First-principles data

crystal & symmetry & functional & CIELAB lightness L* & CIELAB a* & yellowness (b*) & metric chroma C*ab \\
\hline
orthorhombic Ti3ZnO & #63 & DFT (r2SCAN) & 78 & 0.00 & 2 & 2 \\
Cu4AgAu & F-43m & DFT (r2SCAN) & 85 & -4 & 3 & 5 \\
tetragonal Hf2NbTe & #123 & DFT (r2SCAN) & 77 & 4 & 9 & 10 \\
tetragonal Ag3F4 & #139 & DFT (r2SCAN) & 14 & 5 & -26 & 26 \\
tetragonal Ag9Au2Zn & #123 & DFT (r2SCAN) & 95 & 1 & 8 & 8 \\
tetragonal Au5Sb & #123 & DFT (r2SCAN) & 86 & 1 & 5 & 5 \\
tetragonal Mg2Ni2H5 & #123 & DFT (r2SCAN) & 75 & -7 & 8 & 10 \\
tetragonal YOs2Si2 & #139 & DFT (r2SCAN) & 67 & 3 & 0.00 & 3 \\
HfRhPdIn & F-43m & DFT (r2SCAN) & 66 & -3 & -10 & 10 \\
CaCu4Sn2 & I4/mcm & DFT (r2SCAN) & 78 & 0.00 & -1 & 1 \\
orthorhombic Sc2Ni3 & #71 & DFT (r2SCAN) & 80 & 2 & 2 & 3 \\
hexagonal Y4InC2S & #187 & DFT (r2SCAN) & 66 & 1 & 13 & 13 \\
BaPd2Ga & P63/mmc & DFT (r2SCAN) & 74 & 5 & 2 & 5 \\
monoclinic In6GaBi2 & #12 & r2SCAN+rVV10 & 92 & 0.00 & 1 & 1 \\
hexagonal BaLaPt8B2 & #191 & DFT (r2SCAN) & 79 & 2 & 4 & 4 \\
orthorhombic Ba2Pt8Ge & #38 & DFT (r2SCAN) & 80 & 0.00 & 3 & 3 \\
orthorhombic Ag3Sn & #44 & DFT (r2SCAN) & 90 & -1 & 5 & 5 \\
cubic HfZrMnCo & #216 & DFT (r2SCAN) & 76 & -1 & -1 & 1 \\
monoclinic Cu2InGe & #11 & DFT (r2SCAN) & 87 & -1 & 1 & 1 \\
tetragonal trititanium aluminide & #139 & DFT (r2SCAN) & 80 & 0.00 & 2 & 2 \\
monoclinic Y2Ru2B2C & #12 & DFT (r2SCAN) & 73 & 0.00 & 3 & 3 \\
LaIr2Si2N & I4/mmm & DFT (r2SCAN) & 65 & 0.00 & 0.00 & 0.00 \\
UPTe & I4/mmm & DFT (r2SCAN) & 71 & 1 & -2 & 3 \\
orthorhombic Ni2BiTe & #57 & DFT (r2SCAN) & 79 & 6 & 8 & 10 \\
hexagonal Ca2AuZn2As3 & #194 & DFT (r2SCAN) & 71 & -4 & -4 & 6 \\
tetragonal BaAuZnGe2 & #119 & DFT (r2SCAN) & 76 & -1 & -4 & 4 \\
monoclinic Y6BiAs2Se3 & #12 & r2SCAN+rVV10 & 55 & -1 & -11 & 11 \\
Sr2Cu2In & Immm & DFT (r2SCAN) & 83 & 4 & 6 & 7 \\
hexagonal Sr3PdSn3Bi2 & #189 & r2SCAN+rVV10 & 74 & 0.00 & -7 & 7 \\
rhombohedral Sc4Ni2Pd & #166 & DFT (r2SCAN) & 71 & 5 & 1 & 5 \\
rhombohedral Ca2Pd3Bi & #166 & DFT (r2SCAN) & 82 & 0.00 & 7 & 7 \\
orthorhombic NiPd5Zn6 & #65 & DFT (r2SCAN) & 80 & 1 & 5 & 5 \\